First-principles data

- NbTa₂AsC₂ [Pm]: LAK electronic DOS in a window of about ±0.4 eV centered on the Fermi energy 0.504 states/eV per atom
- ZnPt₃S₅O [Amm2]: WC electronic DOS in a window of about ±0.4 eV centered on the Fermi energy 0.251 states/eV per atom
- ZrN [Cmcm], under -1.5% of biaxial strain in the (11-20) plane: GGA-PBEsol electronic DOS in a window of about ±0.4 eV centered on the Fermi energy 0.248 states/eV per atom
- hafnium trialuminide [C2/m], Si_Al (site 1 of 3), 1 in every 24 substituted: DFT-LDA electronic DOS in a window of about ±0.4 eV centered on the Fermi energy 0.281 states/eV per atom
- LaNi2B2C [I4/mmm], neutral Ni-on-B antisite, 30-atom cell: GGA-PBE electronic DOS in a window of about ±0.4 eV centered on the Fermi energy 0.398 states/eV per atom
- Nb6AlIn [Pm-3], Ta substituting for Nb, 16.7% Ta: GGA-PBE electronic DOS in a window of about ±0.4 eV centered on the Fermi energy 1.275 states/eV per atom
- Pt2SSe3 [P2/m]: optB88-vdW electronic DOS in a window of about ±0.4 eV centered on the Fermi energy 0.223 states/eV per atom
- ordered Si₀.₅Sn₀.₅ [P3m1], Pb_Sn (next to 4 Sn), 1 in every 12 substituted: GGA-PBE electronic DOS in a window of about ±0.4 eV centered on the Fermi energy 0.190 states/eV per atom
- La-123 (La-123), neutral Va_O (site 4 of 4), calculated in a cell of 26 atoms: GGA-PBE electronic DOS in a window of about ±0.4 eV centered on the Fermi energy 0.297 states/eV per atom
- ordered W₀.₅Mo₀.₅Ru₃ [Amm2], neutral Ru_W, -4.5% biaxial strain in the (112̄0) plane, 32-atom supercell: GGA-PBE electronic DOS in a window of about ±0.4 eV centered on the Fermi energy 0.880 states/eV per atom
- Ni₃Co₃Fe₂ [P4mm], Zn_Ni (next to 4 Co, 4 Fe and 4 Ni), 16.7% Zn substitution: r²SCAN electronic DOS in a window of about ±0.4 eV centered on the Fermi energy 0.664 states/eV per atom, near-E_F spin polarization -58.49 %, total spin moment per cell 24.59 μB, maximum spin magnetic moment on a single atom 2.929 μB
- MnAl6 [Cmcm], Ru substituting for Mn, 1 in 4: SCAN electronic DOS in a window of about ±0.4 eV centered on the Fermi energy 0.276 states/eV per atom
- Mo₂WTaSi₈ [Pmmm]: optB88-vdW electronic DOS in a window of about ±0.4 eV centered on the Fermi energy 0.227 states/eV per atom
- Hf3Zr [Pmm2]: GGA-PBEsol electronic DOS in a window of about ±0.4 eV centered on the Fermi energy 0.931 states/eV per atom, VRH shear modulus G 51.39 GPa, modulus of elasticity (Hill average) 133.4 GPa
- TaSiC₂ [R3m]: PW91 electronic DOS in a window of about ±0.4 eV centered on the Fermi energy 0.342 states/eV per atom
- Nb₂Zr₄C₃N₃ [P3̄m1], P_C (next to 6 Zr), 16.7% P substitution: LDA (VWN) electronic DOS in a window of about ±0.4 eV centered on the Fermi energy 0.321 states/eV per atom
- AlAuO₂ [R3̄m], neutral Al_Au, calculated in a cell of 28 atoms: GGA-PBEsol electronic DOS in a window of about ±0.4 eV centered on the Fermi energy 0.112 states/eV per atom
- AlInNSb [P3m1], neutral Al_Sb, calculated in a cell of 36 atoms: GGA-PBEsol electronic DOS in a window of about ±0.4 eV centered on the Fermi energy 0.236 states/eV per atom
- Ni₄Pd₃Pt₂Fe₃ [P2/m]: GGA-PBEsol electronic DOS in a window of about ±0.4 eV centered on the Fermi energy 0.912 states/eV per atom, near-E_F spin polarization -52.65 %, maximum spin magnetic moment on a single atom 3.097 μB
- Hf2ZrTaSe8 [C2/m]: rev-vdW-DF2 electronic DOS in a window of about ±0.4 eV centered on the Fermi energy 0.274 states/eV per atom
- LaPd2Zn [P63/mmc], neutral Zn vacancy, 32-atom cell: GGA-PBEsol electronic DOS in a window of about ±0.4 eV centered on the Fermi energy 0.470 states/eV per atom
- SnAg₆Sb [Pmm2], neutral Va_Ag (site 4 of 4), calculated in a cell of 32 atoms: GGA-PBE electronic DOS in a window of about ±0.4 eV centered on the Fermi energy 0.289 states/eV per atom
- Mo₃NbS₈ [Pmm2], Fe_Mo (site 1 of 3), 1 in every 6 substituted: PBE+D3(BJ) electronic DOS in a window of about ±0.4 eV centered on the Fermi energy 0.401 states/eV per atom, near-E_F spin polarization 15.96 %, total spin moment per cell 1.434 μB, maximum spin magnetic moment on a single atom 1.191 μB
- ordered Ta₀.₅Nb₀.₅SSe [P3m1]: r2SCAN+rVV10 (remark: doubtful) electronic DOS in a window of about ±0.4 eV centered on the Fermi energy 0.645 states/eV per atom